Calculated properties

RPBE on rescaled r2SCAN geometries gives a Cl_i center in zirconium disilicide (Cmcm, no. 63) (Cl takes a site of Si and pushes that atom out, under 1 bar of Cl2, if no compound forms) (remark: not checked against measurements) a log10 of the solubility in Cl atoms per host atom (100 °C) of -60.1, a log10 of the solubility in Cl atoms per host atom (400 °C) of -35.2 and a log10 of the solubility in Cl atoms per host atom (800 °C) of -23.6. HSE06 ΔSCF on r2SCAN+rVV10 geometries gives a C atom (bonded to H and 2 C, and to Hf of the surface) of intact adsorbed MgCp2 on F-terminated m-HfO2(-111) (18.3 F nm⁻²) (coverage 0.76 per nm²) (remark: its lab check passed, but had no case like this; the surface is metastable, as it has a lower form; partly dissociated, with a bond stretched by over 18%; a bond of the surface opens) a core-level C 1s binding energy (from the vacuum level of the adsorbate-free surface, calibrated to one measured line) of 291.36 eV. HSE06 predicts that an Ir_i center in gallium nitride (charge +2, spin 1/2, about Cs symmetry, nucleus: Ir with 3 N at 1.74 to 2.18 Å and 4 Ga at 2.33 to 2.73 Å, part of the defect and with the most spin) (remark: transition-metal guests' couplings missed their lab check; this charge is never the stable one; much of the isotropic part may be the PAW potential's error; the PAW potential made test molecules' isotropic parts too large; the orbital term is left out, and may be large; the isotropic part lacks core polarization; in a test radical the isotropic part was over 25% off the all-electron value) has a principal ¹⁹³Ir hyperfine value (smallest in size) of 14.4 MHz, a principal ¹⁹³Ir hyperfine value (middle in size) of -15.7 MHz and a principal ¹⁹³Ir hyperfine value (largest in size) of -55.5 MHz. LDA predicts that a bilayer of GaSe-type Ga2SSe (S-Ga-Ga-Se from the bottom) on SnS2 sliding from AbC AbbA to AbC BccB stacking (sites lettered from the bottom, anions in capitals, strained to a common lattice) (remark: not checked against measurements; the LDA lacks long-range dispersion) has an interlayer binding energy (in AbC AbbA stacking) of 9.75 meV/Å². r2SCAN with HSE06 band edges gives a Pd_Al center in AlInP2 (P-4m2, no. 115) (in the growth that favours it most, with chemical potentials relative to the elements of -0.79 eV for Pd and -1.14 eV for Al) (remark: not checked against measurements) a formation energy with Fermi level at valence band top (charge -3) of 7.01 eV and a formation energy with Fermi level in mid gap of 1.93 eV. DD-RSH-CAM gives a Ca_B center in zinc-blende boron arsenide (remark: this method missed its lab check) a highest stable charge of 1 e and a lowest stable charge of -1 e. DD-r2SCAN gives Al on N's site in wurtzite AlN (P63mc) (net spin 2 μB at charge 0 and 1 μB at charge -1) a mass-weighted displacement ΔQ between the charge states (0/-1) of 1.50 amu^½ Å and a largest displacement of an atom between the charge states (0/-1) of 0.12 Å. harmonic transition-state theory on RPBE//rev-vdW-DF2 predicts that the reaction Rh(acac)(cod)* → Rh(acac)* + cod* on Rh(211) precovered with 7.9 NH per nm² (1.78 nm² cell, acac: acetylacetonate, cod: 1,5-cyclooctadiene) (remark: the surface itself rearranges; the path may rise further; only an estimate, as no saddle converged; may be too fast, as any rise to the separated fragments isn't counted) has a log10 of the reaction probability per collision from the gas (300 °C, if the layer doesn't block it) of -28.6. r2SCAN ΔSCF on r2SCAN+rVV10 geometries predicts that a surface O atom (bonded to 2 Ti, and to Al of the adsorbate; level with the adsorbate-free surface's top heavy atom; one of 2 alike) beside the adsorbed product of the step AlMe3 → AlMe2* + Me* on clean rutile TiO2(110) surface (coverage 0.87 per nm²) (remark: its lab check passed, but had no case like this; the product may have lower forms) has a core-level O 1s binding energy (from the vacuum level of the adsorbate-free surface, calibrated to one measured line) of 535.85 eV, a core-level O 1s binding-energy shift (relative to the substrate's own line) of -0.21 eV, an initial-state part of the O 1s shift (relative to the substrate's own line) of -0.56 eV and a final-state (screening) part of the O 1s shift (relative to the substrate's own line) of 0.35 eV. PBE0-D3(BJ)//ωB97X-D3(BJ) predicts that the gas-phase ion-pair formation e⁻ + Ru(NMe2)3 → Ru(NMe2)2⁻ + NMe2⁺ (rearranged) + e⁻ (remark: not checked against measurements; a ground state's spin is unsure) has a thermochemical threshold energy at 0 K of 8.06 eV. HISS gives an Ag_Zn center in zinc selenide (net spin 1 μB at charge 0 and 0 μB at charge -1) (remark: such values missed their lab check) a vertical emission energy if radiative (electron capture at charge 0) of 2.20 eV, a vertical photoionization energy (electron release from charge -1) of 2.60 eV, a vertical emission energy if radiative (hole capture at charge -1) of 0.27 eV and a vertical photoionization energy (hole release from charge 0) of 0.66 eV. ωB97X-D3(BJ) gives the transition state of the gas-phase ligand exchange Ru(CH3)2Cl2 + Al(CH3)3 → Ru(CH3)3Cl + Al(CH3)2Cl (triplet path, step 2 of 2) a Ru-Cl distance (bond that the reaction breaks) of 2.67 Å, a Ru-Cl Mayer bond order (bond that the reaction breaks) of 0.37, a Al-C distance (bond that the reaction breaks) of 2.15 Å, a Al-C Mayer bond order (bond that the reaction breaks) of 0.50, a Ru-C distance (bond that the reaction forms) of 2.23 Å and a Ru-C Mayer bond order (bond that the reaction forms) of 0.62. rev-vdW-DF2//r2SCAN+rVV10 predicts that the reaction O(g) → O(surface) on Ge(100)-(2×1):H (one H per dimer atom) with 1.6 O per nm² adsorbed (1.28 nm² cell) (remark: r2SCAN+rVV10 missed its lab check on metals; a rebuilt layer, which a real surface needn't reach) has a mean reaction energy (from zero up to this coverage) of -5.61 eV. DD-PBE0 on HSE06 geometries predicts that Be on Zr's site in monoclinic ZrO2 (P21/c) (charge -1, spin 1/2, about C1 symmetry, nucleus: Zr with 7 O at 2.04 to 2.27 Å, 2.27 Å from the atom with the most spin) (remark: this charge is never the stable one) has a quadrupole coupling eQVzz/h of ⁹¹Zr of -25.2 MHz and a net spin on the atom (in its Voronoi cell) of -0.005 electrons. rev-vdW-DF2 gives a 7-layer stack of WS2 in AbA BcB CaC AbA BcB CaC AbA stacking (sites lettered from the bottom, anions in capitals) (remark: not checked against measurements; this method probably binds layers somewhat too strongly) an interlayer binding energy (per interface) of 22.59 meV/Å². r2SCAN+rVV10 gives the reaction O-GaEt2* + N2O → O-GaEt(OEt)* + N2 (oxidant's insertion; following O-H* + GaEt3 → O-GaEt2* + C2H6; the grafted Ga is bonded to one O and one OH of the surface) on α-cristobalite SiO2(101) with 4.9 single silanols per nm² (1.63 nm² cell) a highest occupied level of the slab (after the step, with any gaseous product gone, relative to vacuum) of -6.54 eV, a lowest unoccupied level of the slab (after the step, with any gaseous product gone, relative to vacuum) of -1.31 eV and a change in the cell's outward dipole (after the step, with any gaseous product gone, from the surface before the step) of 0.19 e Å.